Computed values

| Formula | System | Method | Remark | Most-stable-site segregation energy, bulk CuAl2 same-site reference, negative when bound [eV] |
|---|---|---|---|---|
| interstitial H at the (211) twin boundary in θ-CuAl2 | 1.36 solute atoms per nm² | DFT-PBEsol | not checked against measurements; may include another fault beside the boundary | -0.11 |